[HSE06 ΔSCF on r²SCAN+rVV10 geometries] am-SiO2 with a surface OH concentration of 4.1 per nm², surface O atom (bonded to Si, and to Si of the adsorbate; 0.4 Å below the adsorbate-free surface's top heavy atom) beside the adsorbed product of the step O-H* + SiPh(OMe)3 → O-Si(OMe)3* + C6H6, surface coverage 0.69 nm⁻² (remark: its lab check passed, but had no case like this; one small patch, and a learned potential made the glass; the surface is metastable, as it has a lower form; the product may have lower forms): BE(O 1s) relative to E_vac of the surface prior to adsorption (single-line experimental calibration) = 538.15 eV, oxygen 1s core-electron binding energy shift (ΔCEBE) from the same level in the substrate = -0.02 eV